Simulation summary

* Ge0.09375Si0.90625/Ge0.28125Si0.71875 heterostructure grown on Si0.75Ge0.25(001): HSE06 + spin-orbit coupling electron barrier from the first layer into the second 0.157 eV, hole barrier from the first layer into the second -0.127 eV, calculated first layer's gap 0.986 eV, calculated second layer's gap 1.02 eV
* I41/amd TiO2(101) on Ama2 Sr2SnS4(010), fit 2: r2SCAN+rVV10 work of separation 0.652 J/m², shortest distance across 2.43 Å, interface dipole 1.13 eV
* cubic AlP(110)/tetragonal SrCu2O2(100) heterojunction: r2SCAN+rVV10 with HSE06 band edges valence offset (film less substrate) 0.377 eV, conduction offset (film less substrate) -0.451 eV
* Fm-3m CaO(100) on P41212 SiO2(001): r2SCAN+rVV10 shortest distance across 1.69 Å, interface dipole -3.95 eV
* rhombohedral AlF3(01-12)/rhombohedral BaTiF6(01-12) heterojunction, lattice match 2: r2SCAN+rVV10 with HSE06 band edges valence offset (film less substrate) -1.06 eV, conduction offset (film less substrate) 3.05 eV
* InSe(0001) [P63/mmc] with a trigonal MgCl2(0001) overlayer: r2SCAN+rVV10 work of separation 0.177 J/m², shortest distance across 3.59 Å, interface dipole -0.0605 eV
* rhombohedral GaF3(11-20)/orthorhombic BaGeO3(001) heterojunction: r2SCAN+rVV10 with HSE06 band edges valence offset (film less substrate) -3.10 eV, conduction offset (film less substrate) -0.840 eV
* Fm-3m Au(111) on R-3 BiI3(0001): r2SCAN+rVV10 shortest distance across 3.13 Å, interface dipole 0.746 eV
* P-4m2 InGaAs2(100) [zincblende (110)] on I-42d CdGeAs2(101), fit 2: r2SCAN+rVV10 work of separation 0.676 J/m², shortest distance across 2.56 Å, interface dipole -0.103 eV
* Tl2Ge2O7 (C2/m): r2SCAN formation energy -1.32 eV/atom
* P42/mnm SnO2(100) on P-3m1 SnSe2(0001): r2SCAN+rVV10 work of separation 0.341 J/m², shortest distance across 2.98 Å, interface dipole 0.639 eV
* cubic ZnS(110) with a hexagonal C(0001) overlayer: r2SCAN+rVV10 shortest distance across 3.35 Å, interface dipole -0.242 eV
* Pt3Ta–a-ZrO2 interface: r2SCAN (remark: a learned potential made the glass) work function of the parted electrode 4.74 eV, unrelaxed work of separation 2.32 J/m²
* trigonal MgCl2(0001)/tetragonal CuGaS2(101) heterojunction: r2SCAN+rVV10 with HSE06 band edges valence offset (film less substrate) -3.12 eV, conduction offset (film less substrate) 1.70 eV
* In0.375Ga0.625As0.125Sb0.875/In0.375Al0.625As0.4375Sb0.5625 heterostructure grown on GaSb(001): HSE06 + spin-orbit coupling electron barrier from the first layer into the second 0.369 eV, hole barrier from the first layer into the second 0.537 eV, calculated first layer's gap 0.300 eV, calculated second layer's gap 1.21 eV
* Hf6PtSb2 (P-62m): r2SCAN formation energy -0.69 eV/atom